Calculated properties

* Cs₃Ca₇Cl₂F₁₅ in Cmcm, no. 63, ISPIN = 1: DFT-r2SCAN energy of formation -3.8 eV per atom
* Rb3Li4TlCo6W4O22 in P1: r2SCAN+U net moment 0.0 μB per atom
* pyrite-type palladium diarsenide: DFT-r2SCAN density 7.77 g/cm³, energy above competing phases -97 meV/atom, cohesive energy 3.63 eV/atom, states at Fermi level 0.15 per eV per atom [measured: density 7.94 g/cm³ (pyrite, 298 K)]
* tetragonal scheelite BiVO4 in I41/a: r2SCAN+U+rVV10 density 7.13 g/cm³ [measured: BiVO4 (pucherite, Pbcn): density 6.69 g/cm³]
* ZrSn₂O₄ in I4/mmm, no. 139, scheme: MBD-FI, parts: layers: HSE06+MBD-FI (on r2SCAN+rVV10's structures) exfoliation energy in HSE06+MBD-FI 40.1 meV/Å²
* PbSn6GeS8 in R3, light: lamp, lifetime: 1, gap: HSE06, bands: semilocal: a photovoltaic cell's simulation (drift-diffusion, with HSE06's gap and AMSET on r2SCAN's bands) cell efficiency under the lamp 24.6 %, open-circuit voltage under the lamp 0.70 V, short-circuit current per watt under the lamp 464 mA/W, fill factor under the lamp 75 %
* In₄B in R3̄, no. 148: DFT-r2SCAN net moment 0.0 μB per atom
* Mn₃FeV₂F₁₂ in P1̄, no. 2: r2SCAN+U computed least direct gap 1.90 eV
* Ba₃RuP₃ in P1, no. 1: DFT-r2SCAN energy of formation -1.1 eV per atom
* Cu₃ZnFe₈O₁₆ in P1, no. 1: r2SCAN+U volume 11 Å³ per atom
* FeTaO₄ (iron(III) tantalate) in Cm, no. 8: DFT-r2SCAN energy of formation -2.4 eV per atom
* In₂V₂Te₅ in P6₃/mmc, no. 194: r2SCAN+rVV10 largest atomic moment 2.53 μB, magnetisation 0.00 T, lead of parallel spins over the best other order -83 meV per magnetic atom
* ZnInTe in Pm, no. 6: r2SCAN+rVV10 net moment 0.0 μB per atom
* CsCuTe₃ in C2/c, no. 15, (110)-oriented surface: r2SCAN+rVV10 (remark: perhaps lowered by a distortion) surface energy 0.3 J/m²
* La₃AgO₅ in R3m, no. 160: DFT-r2SCAN net moment 0.0 μB per atom
* La2CuTiO6 in P21/c: DFT-HSE06 volume 12 Å³ per atom
* CsZr3F13 in R-3m, (10-14) surface: r2SCAN+rVV10 surface energy 0.4 J/m²
* VO₂F (vanadium dioxyfluoride) in P1, no. 1: DFT-HSE06 computed least direct gap 3.12 eV
* BaMn2SbP in Cmcm: DFT-r2SCAN computed least direct gap 0.70 eV
* NaSrSb in Pnma: r2SCAN+rVV10 energy of formation -1.0 eV per atom
* CuPCl in C2/m, no. 12: r2SCAN+rVV10 volume 22 Å³ per atom
* YFeGeSi in Cmcm, no. 63, double counting: fixed, bands: r2scan, kelvin: 600: r2SCAN+DMFT at 600 K with a fixed double counting magnetic ions' share of the states at the poorer edge of the gap by DMFT, taken as 0 if there is no gap or a wide band sets it 0.00 %
* ZrV₄As₂ in P4₂/mnm, no. 136: DFT-PBEsol density 7.05 g/cm³, energy above competing phases 168 meV/atom, states at Fermi level 0.73 per eV per atom
* BaSr₂MoSe₆ in P1, no. 1: DFT-r2SCAN energy of formation -1.6 eV per atom
* WReC₂ in P6₃/mmc, no. 194, (213̄0)-oriented surface: DFT-r2SCAN surface energy 3.5 J/m²
* Cs₂BaSi₄ in P2₁3, no. 198, ISPIN = 1: DFT-r2SCAN shear modulus 6.2 GPa, Young's modulus 17.1 GPa
* LiZn₂ScS₄ in P3̄m1, no. 164: DFT-r2SCAN density 3.40 g/cm³, energy above competing phases 51 meV/atom, cohesive energy 4.00 eV/atom
* LaB3O6 in Pca21, no spin: DFT-r2SCAN computed least direct gap 5.39 eV
* monazite-type CaSeO4 in P21/c: DFT-r2SCAN shear modulus 27 GPa, Young's modulus 70 GPa
* Bi₂ZnZrO₆ in Pc, no. 7: r2SCAN+rVV10 energy of formation -2.1 eV per atom
* LiNi3O6 in C2/m: r2SCAN+U+rVV10 bulk modulus 88 GPa
* La₂FeMoO₆ in P2₁/c, no. 14: DFT-HSE06 energy of formation -2.7 eV per atom